formula  symmetry  method  remark  energy relative to the P3121 structure [meV/atom]
TiO2 (titanium dioxide)  P6222, #180  r²SCAN  doubtful: it includes the strain energy of another functional's geometry  0.14
Te (tellurium)  C2/m, #12  GGA-PBEsol  doubtful: it includes the strain energy of another functional's geometry  22.39